Within r²SCAN+rVV10, trigonal Ca3MgSnTe5 (P3m1, #156) is found to have a density ρ of 4.58 g/cm^3, a formation energy with respect to competing phases of 80 meV/atom and an E_coh of 3.78 eV atom⁻¹.

orthorhombic CdCrO4 (Pmn21, #31) was studied in r²SCAN+U, where its density ρ equals 4.69 g/cm^3. Experimentally, CdCrO4 (orthorhombic, Cmcm) has a density of 4.5 g/cm³ (298 K).

Within r²SCAN+rVV10, Na3TlF6 (P21/c) is found to have a density ρ of 4.75 g/cm^3, a formation energy with respect to competing phases of 17 meV/atom and an E_coh of 3.74 eV atom⁻¹.

cubic Ca4Ru6O19 (I23, #197) was studied in r²SCAN, where its density ρ equals 4.76 g/cm^3, its formation energy with respect to competing phases equals 60 meV/atom and its E_coh equals 5.17 eV atom⁻¹.

BiAs (R3) was studied in r²SCAN+D4, where its density ρ equals 7.78 g/cm^3 and its DOS at EF equals 0.13 per eV per atom.

Within r²SCAN, rhombohedral ZnGeO3 (R-3, #148) is found to have a density ρ of 6.22 g/cm^3 and an E_coh of 4.51 eV atom⁻¹.

Within r²SCAN, RbY4Ge5 (Cmcm) is found to have a density ρ of 4.88 g/cm^3, an E_coh of 4.46 eV atom⁻¹ and a DOS at EF of 0.503 per eV per atom.

Within r²SCAN+rVV10, tetragonal TlAgTe2 (P4/nmm, #129) is found to have a density ρ of 8.02 g/cm^3, a formation energy with respect to competing phases of -4 meV/atom, an E_coh of 2.82 eV atom⁻¹ and a DOS at EF of 0.41 per eV per atom.

NiPt3Be2 (P4/mmm) was studied in r²SCAN, where its density ρ equals 15.47 g/cm^3, its formation energy with respect to competing phases equals 131 meV/atom, its E_coh equals 5.34 eV atom⁻¹ and its DOS at EF equals 0.39 per eV per atom.

monoclinic CuMoO4 (C2/m, #12) was studied in r²SCAN+U+rVV10, where its density ρ equals 4.91 g/cm^3 and its formation energy with respect to competing phases equals 61 meV/atom.

Within DFT-LDA, LaNiIrGaGe (P4/nmm) is found to have a density ρ of 10.23 g/cm^3, a formation energy with respect to competing phases of 30 meV/atom and a DOS at EF of 0.79 per eV per atom.

orthorhombic Bi2MgO6 (Pnma, #62) was studied in r²SCAN, where its density ρ equals 7.24 g/cm^3, its formation energy with respect to competing phases equals 90 meV/atom and its E_coh equals 3.90 eV atom⁻¹.